Computed values

crystal; system; theory; remark; E_B(Ir 4f7/2) (E_F = 0, calibrated to one experimental line) [eV]; Ir 4f7/2 relative binding energy (substrate line set to zero) [eV]
bare Ir(111); "surface Ir atom (bonded to 9 Ir, and to S of the adsorbate; 0.1 Å above the adsorbate-free surface's top heavy atom) beside reacted H2S (split into S (on Ir) and 2 × H (on Ir)), coverage 0.98 per nm²"; RPBE ΔSCF on r2SCAN+rVV10 geometries; other products may be lower; 60.61; -0.20